DFT results

NiF2 (nickel fluoride) (Pbcn), (110)-oriented surface; r2SCAN; valence band maximum below the vacuum level 7.21 eV
InGeS(0001) surface (R-3m); r2SCAN+rVV10; valence band maximum below the vacuum level 5.66 eV
Co4Cr2O9(100) surface (Pbcn); r2SCAN; valence band maximum below the vacuum level 5.50 eV
TiSnO3 (I4/m), (110) surface; r2SCAN; valence band maximum below the vacuum level 5.49 eV
BaTiWO6(010) surface (Pmc21); r2SCAN+rVV10; valence band maximum below the vacuum level 6.07 eV
InSiTe3(0001) surface (R-3); r2SCAN+rVV10; valence band maximum below the vacuum level 5.52 eV
In2SbAs (P-4m2), (112) surface; r2SCAN+rVV10; valence band maximum below the vacuum level 4.87 eV
Tl5TiF9(110) surface (Pmc21); r2SCAN; valence band maximum below the vacuum level 6.52 eV